Calculated properties

[PBEsol] clean Si(001)-2×1, band of the Si-H stretch of SiH bonded to B, two Si and Sn (one mode per cell) at the reacting site after the step BH3(g) → BH2* + H* (at the two atoms of one dimer (bare Si and bare Sn)), 2.4 nm² cell (remark: not checked against measurements; the product may have lower forms): out-of-plane IR intensity per cell = 3.5 km/mol
[r2SCAN+rVV10] α-cristobalite SiO2(101) with 4.9 single silanols per nm², band of the rock of CH3 bonded to N (mixed with the antisymmetric N-C stretch of CH3 bonded to N; the 3rd highest in wavenumber of 3 such; one mode per cell) at the reacting site after the step O-SiMe3* + Sn(NMe2)4 → O-Sn(NMe2)3* + SiMe3(NMe2) (earlier: SiMe3(NMe2) binds at O-H and loses NMe2 as HNMe2), 1.6 nm² cell (remark: not checked against measurements; the product may have lower forms): out-of-plane IR intensity per cell = 2.8 km/mol
[r2SCAN+rVV10] uncovered (110) face of molybdenum, band of the skeletal bend at N bonded to two C and two Mo (mixed with the rock of CH3 bonded to N; symmetric Mo-N stretch of N bonded to two C and two Mo; one mode per cell) at the reacting site before the step NMe2* → MeN=CH2* + H* (earlier: NMe2 is adsorbed alone), A_cell = 1.1 nm² (remark: not checked against measurements): out-of-plane IR intensity per cell = 0.0 km/mol
[PBEsol] β-Si3N4(0001) with 6.0 NH2 and 6.0 NH per nm², band of the N-H stretch of hydrogen-bonded NH2 bonded to Hf and Si (one mode per cell) at the reacting site after the step N-H* + HfI4 → N-HfI3* + HI, 1.5 nm² cell (remark: not checked against measurements; the product may have lower forms; rough, from few k-points): IIR per cell (in-plane, x + y) = 500 km/mol
[PBEsol] bare amorphous InGaZnO4, band of the Al-O stretch of O bonded to Al and two Zn (one mode per cell) at the reacting site after the step AlMe2* → AlMe* + Me* (earlier: AlMe3 monomer dissociates at its bond to Me), 1.2 nm² cell (remark: not checked against measurements; one small patch, and a learned potential made the glass; the product may have lower forms): out-of-plane IR intensity per cell = 67 km/mol
[r2SCAN+rVV10] bare Rh(111), band of the up-and-down vibration of H bonded to three Rh (one mode per cell) at the reacting site before the step Et* + H* → C2H6 (earlier: C2H6 dissociates at a bond to H), 1.0 nm² cell (remark: not checked against measurements): out-of-plane IR intensity per cell = 0.0 km/mol
[r2SCAN+rVV10] H-saturated Ge(100)-2×1 (two H per dimer, one on each Ge), band of the bend of GeH bonded to three Ge (4 modes per cell) at the reacting site after the step Ge-H* + MoO2Cl2 → Ge-MoO2Cl* + HCl, A_cell = 1.3 nm² (remark: not checked against measurements; the product may have lower forms): out-of-plane IR intensity per cell = 0.7 km/mol
[r2SCAN+rVV10] Ru(0001), with a quarter layer of O in hcp hollows (2×2), band of the antisymmetric Hf-N stretch of N bonded to two C and Hf (mixed with the skeletal bend at N bonded to two C and Hf; rock of CH3 bonded to N; one mode per cell) at the reacting site after the step Hf(NMe2)4 → Hf(NMe2)3* + NMe2*, 1.0 nm² cell (remark: not checked against measurements; the product may have lower forms): out-of-plane IR intensity per cell = 3.6 km/mol
[PBEsol] hydroxylated (1̄11) surface of monoclinic HfO₂ with 2.3 terminal OH/nm² and 2.3 bridging OH/nm², band of the O-H stretch of hydrogen-bonded OH bonded to two Hf (the higher in wavenumber of 2 such; one mode per cell) at the reacting site after the step O-H* + MoF6 → O-MoF5* + HF, A_cell = 1.3 nm² (remark: not checked against measurements; other bonds also changed, which the equation doesn't show; the product may have lower forms): out-of-plane IR intensity per cell = 87 km/mol
[PBEsol] (0001)-oriented α-Al₂O₃ with a hydroxylated surface (15.3 bridging OH sites/nm²), band of the symmetric Ru-C stretch of CH bonded to two C and Ru (one mode per cell) at the reacting site after the step O-H* + Ru(EtCp)2 → O-Ru(EtCp)* + EtCpH, A_cell = 1.4 nm² (remark: not checked against measurements; the product may have lower forms; less sure, as it couples to atoms that were held; rough, from few k-points): IIR per cell (in-plane, x + y) = 120 km/mol